PBEsol on HSE06 geometries predicts that the Be-F pair (BeSi–FC) in 4H-CSi (4H polytype, charge 0, spin 1/2, on the hexagonal site of Si and the quasi-cubic site of C, about C1 symmetry, nucleus: Si with 4 C at 1.88 to 1.89 Å, 2.91 Å from the atom with the most spin) (remark: this charge is never the stable one; the isotropic part lacks core polarization) has an isotropic ²⁹Si hyperfine coupling a of -31.6 MHz and an axial ²⁹Si hyperfine coupling b (A∥ = a + 2b) of -1.66 MHz. HSE06 hybrid DFT predicts that the S-Zn pair (SSi–ZnSi) in diamond cubic Si (charge +1, spin 1/2, about Cs symmetry, nucleus: Si with 4 Si at 2.35 to 2.36 Å, 3.81 Å from the atom with the most spin, mean of 2 alike, the lower in isotropic coupling's size of 2 such) (remark: probably depends on the cell's size; the isotropic part lacks core polarization) has an isotropic ²⁹Si hyperfine coupling a of -3.71 MHz and an axial ²⁹Si hyperfine coupling b (A∥ = a + 2b) of -2.50 MHz. HSE06 hybrid DFT predicts that the C-Na pair (C_Si–Na_i) in alpha-quartz O2Si (P3221) (charge 0, spin 1/2, about C1 symmetry, nucleus: Si with 4 O at 1.60 to 1.65 Å, 2.65 Å from the atom with the most spin) (remark: the isotropic part lacks core polarization) has an isotropic ²⁹Si hyperfine coupling a of -18.1 MHz and an axial ²⁹Si hyperfine coupling b (A∥ = a + 2b) of -2.02 MHz. HSE06 hybrid DFT gives vanadium replacing Si in β-N4Si3 (charge -2, spin 3/2, about Cs symmetry, nucleus: Si with 4 N at 1.63 to 1.76 Å, 2.95 Å from the atom with the most spin, mean of 2 alike) (remark: the isotropic part lacks core polarization) an isotropic ²⁹Si hyperfine coupling a of -7.25 MHz and an axial ²⁹Si hyperfine coupling b (A∥ = a + 2b) of 0.65 MHz.